Calculated properties

GGA-PBEsol run on Zr2Si (I4/mcm), Al substituting for Si, 1 in 8 finished: density of states within about 0.4 eV of the Fermi energy = 0.630 states/eV per atom
GGA-PBEsol run on TaSi3C4(11-20) surface (P3m1, trigonal), d_slab = 4.7 Å finished: surface energy γ = 2.46 J m⁻²
revPBE+D3(BJ) run on Ca10ZnCdO12 (C2/m) finished: alloy formation enthalpy from the P2/m parent compounds Ca5ZnO6 and Ca5CdO6 = 1.731 meV/atom
HSE06@PBE run on fluorite CdF2(111) surface (Fm-3m, cubic), d_slab = 9.5 Å finished: ionisation energy = 9.97 eV [experiment: CdF2 (Fm-3m): ionisation energy 11.7 eV (photoemission threshold, Ar-sputtered and annealed surface, UPS)]
AM05 run on gamma-MoC(11-20) surface (P-6m2, hexagonal), d_slab = 8.7 Å (remark: doubtful: it includes the strain energy of another functional's geometry) finished: surface energy γ = 3.63 J m⁻²
SevenNet-0 (machine-learned potential) run on AlTi3O6 (R3, rhombohedral) finished: formation enthalpy = -2.92 eV atom⁻¹
LAK run on rutile GeO2(100) surface, d_slab = 8.9 Å finished: ionisation energy = 8.95 eV
GW (G0W0 from PBE) run on NbLi3Te2S2 (Cmm2, orthorhombic) finished: calculated band gap = 3.43 eV
rev-vdW-DF2 run on WMoSe2Te2 (Cm) finished: length of lattice vector a = 28.07 Å, lattice parameter b = 3.417 Å, c = 5.900 Å, mass density = 8.315 g/cm3, mean NN distance = 2.605 Å, angle β between the conventional lattice vectors a and c = 102.1 degrees
rSCAN run on HfSnO4 (Cmmm), (100) surface, 10.1 Å film finished: calculated Eg (direct) = 1.695 eV
PBE0@PBE run on GeTe, (11-20) film, about 10 Å thick, with Pb for the outermost Ge (remark: doubtful: the step to a band edge, which was taken from another method's bands, may not hold here) finished: calculated band gap = 1.05 eV
GGA-PBE run on HfSiC2 (P3m1) finished: cell volume per atom = 13.3 Å³ per atom
PET-OMAD-S (machine-learned potential) run on ordered Si0.5Ge0.25Sn0.25(11-20) surface (P3m1, trigonal), H-terminated 4.1 Å slab finished: surface formation energy with respect to the bulk and H2 molecules = 0.216 J m⁻²
DFT-LDA run on Mo4Ta(110) surface (I4/m, tetragonal), d_slab = 14.9 Å finished: density of states within about 0.2 eV of the Fermi energy = 0.599 states/eV per atom
revPBE run on PdPtGeSi (Pmc21, orthorhombic) finished: calculated band gap = 0.00 eV
GGA-PBE run on Sr2PbO4-type SnCd2O4 finished: calculated band gap = 0.45 eV